loss of Br⁻ from SiFClBr2 on gas-phase electron attachment to leave neutral SiFClBr | r²SCAN-D4//ωB97X-D3(BJ) (remark: not checked against measurements) | thermochemical threshold at 0 K 0.56 eV
gas-phase electron-impact dissociative ionization CH2 + e⁻ → H⁺ + CH + 2e⁻ | ωB97M-V//ωB97X-D3(BJ) (remark: not checked against measurements) | thermochemical threshold at 0 K 17.75 eV
the gas-phase ion-pair formation e⁻ + Cr(CO)3 → Cr(CO)2⁻ + CO⁺ + e⁻ | PBE0-D3(BJ)//ωB97X-D3(BJ) (remark: not checked against measurements; a ground state's spin is unsure) | thermochemical threshold at 0 K 14.49 eV
the gas-phase dissociative ionization e⁻ + SnF4(OMe2) → SnF3(OMe2) + F⁺ + 2 e⁻ | r²SCAN-D4//ωB97X-D3(BJ) (remark: not checked against measurements) | thermochemical threshold at 0 K 22.24 eV
gas-phase dissociative ionization e⁻ + SnCl2(NEt2) → SnCl2 + NEt2⁺ (rearranged) + 2 e⁻ | ωB97M-V//ωB97X-D3(BJ) (remark: not checked against measurements) | thermochemical threshold at 0 K 6.14 eV
SbO⁺ formation from gas-phase SbO2 (e⁻ + SbO2 → SbO⁺ + O + 2e⁻) | CCSD(T)//ωB97X-D3(BJ) (remark: not checked against measurements) | thermochemical threshold at 0 K 10.97 eV
the gas-phase dissociative ionization e⁻ + Ta(NtBu)F2 → Ta(NtBu)F⁺ + F + 2 e⁻ | r²SCAN-D4//ωB97X-D3(BJ) (remark: not checked against measurements) | thermochemical threshold at 0 K 13.70 eV
AgBr(g) + e⁻ → Ag⁻(g) + Br(g) | B2GP-PLYP-D3(BJ)//ωB97X-D3(BJ) (remark: not checked against measurements; includes a large, rough spin-orbit shift) | thermochemical threshold at 0 K 1.59 eV
the gas-phase dissociative ionization e⁻ + AsOCl3 → AsCl3 + O⁺ + 2 e⁻ | ωB97M-V//ωB97X-D3(BJ) (remark: not checked against measurements) | thermochemical threshold at 0 K 16.65 eV
process e⁻ + SbH2(SiH3) → SbH2 + SiH3⁻ (dissociative attachment, gas phase) | B2GP-PLYP-D3(BJ)//ωB97X-D3(BJ) (remark: not checked against measurements) | thermochemical threshold at 0 K 1.20 eV
the gas-phase dissociative ionization e⁻ + NiF(dmap) → Ni(dmap) + F⁺ + 2 e⁻, dmap: 1-dimethylamino-2-propoxo | B2GP-PLYP-D3(BJ)//ωB97X-D3(BJ) (remark: not checked against measurements; spin-contaminated; an electronic state is unsure) | thermochemical threshold at 0 K 23.30 eV
gas-phase dissociative electron attachment e⁻ + IrCp(C2Me2)(CO) → Ir(C2Me2)(CO)⁻ + Cp, C2Me2: 2-butyne | PBE0-D3(BJ)//ωB97X-D3(BJ) (remark: not checked against measurements) | thermochemical threshold at 0 K 2.12 eV
ZrO⁺ formation from gas-phase ZrOBr (e⁻ + ZrOBr → ZrO⁺ + Br + 2e⁻) | r²SCAN-D4//ωB97X-D3(BJ) (remark: not checked against measurements) | thermochemical threshold at 0 K 11.11 eV
the gas-phase ion-pair formation e⁻ + ZrEtCl → ZrCl⁺ + C2H5⁻ + e⁻ | PBE0-D3(BJ)//ωB97X-D3(BJ) (remark: not checked against measurements; a ground state's spin is unsure) | thermochemical threshold at 0 K 9.91 eV
the gas-phase dissociative electron attachment e⁻ + SnMeCl2 → SnCl2 + CH3⁻ | ωB97M-V//ωB97X-D3(BJ) (remark: not checked against measurements) | thermochemical threshold at 0 K 0.92 eV
gas-phase dissociative electron attachment e⁻ + Hf(NH2)(NMe2)3 → Hf(NH2)(NMe2)2 + NMe2⁻ | B2GP-PLYP-D3(BJ)//ωB97X-D3(BJ) (remark: not checked against measurements) | thermochemical threshold at 0 K 3.69 eV